Q: What does ωB97M-V//r2SCAN+rVV10 give for the etch step (*O)2SiF(OH) + HF(g) + HF(g) → (*O)SiF2(OH) + *OH + HF(g) (HF breaking the Si-O back bond, with a second HF as the proton's relay) on hydroxylated low-quartz SiO2(0001) with 9.7 geminal Si-OH per nm² (1.44 nm^2 surface supercell) (remark: not checked against measurements)?
A: The E_coads of both molecules before reaction (negative if bound) is -1.01 eV, the reaction energy from the separated reactants to the separated products is -0.06 eV, the energy of the separated products relative to the separated reactants, at the most favourable site found is -0.33 eV and the energy of the adsorbed product state with respect to the separated reactants is -0.52 eV.

Task: estimate the r2SCAN+rVV10 result for the etch step (*Si)3SiF + HF(g) + HF(g) → (*Si)2SiF2 + *SiH + HF(g) (HF breaking the Si-Si back bond, with a second HF as the proton's relay) on Si(111) terminated with one H per outermost Si atom (1.15 nm^2 surface supercell) (remark: not checked against measurements).
Answer: E_coads of both molecules before reaction (negative if bound) -0.73 eV, reaction energy from the separated reactants to the separated products -0.63 eV, energy of the adsorbed product state with respect to the separated reactants -0.89 eV and product desorption energy 0.26 eV